Crystal & Symmetry & Case & Method & Frequency below which heat is carried in 100 nm grains (50%) [cm-1] & Frequency below which heat is carried in 100 nm grains (90%) [cm-1] \\
\hline
Y2ZnS4 & Pnma, #62 & at a temperature of 600 K & DFT (r2SCAN) & 50 & 137 \\
pseudocubic CdIn2Se4 & - & at a temperature of 600 K & r²SCAN+rVV10 & 37 & 74 \\
Mn2FeGe5 & P-4n2, #118 & at a temperature of 600 K & DFT (r2SCAN) & 52 & 220 \\
KPd2F5 & Pnma, #62 & at a temperature of 300 K & DFT (r2SCAN) & 43 & 308 \\
monoclinic LaVO4 & - & at a temperature of 300 K & DFT (r2SCAN) & 61 & 350 \\
RhVO4 & Cmcm, #63 & at a temperature of 300 K & DFT (r2SCAN) & 110 & 273 \\
MnPdTeO6 & P-31c, #163 & at a temperature of 600 K & r²SCAN+U & 98 & 226 \\
MgCr2O4 & Fd-3m & at 600 K & r²SCAN+U & 128 & 312 \\
monazite-type SmPO4 & - & at a temperature of 300 K & DFT (r2SCAN) & 70 & 257 \\
CuF3 & P6322, #182 & at a temperature of 600 K & DFT (r2SCAN) & 106 & 235 \\
thortveitite-type Cd2V2O7 & - & at a temperature of 300 K & DFT (r2SCAN) & 61 & 302 \\
Mg2CrV3O8 & R-3, #148 & at a temperature of 300 K & r²SCAN+U & 122 & 293 \\
Mg2SnS4 & Pnma, #62 & at a temperature of 300 K & DFT (r2SCAN) & 55 & 158 \\
KNbS2 & P63/mmc, #194 & at a temperature of 600 K & DFT (r2SCAN) & 104 & 177 \\
MoO2Te & P-1 & at 600 K & r²SCAN+U & 92 & 237 \\
Sm3BeCrS7 & P63, #173 & at a temperature of 600 K & DFT (r2SCAN) & 46 & 174 \\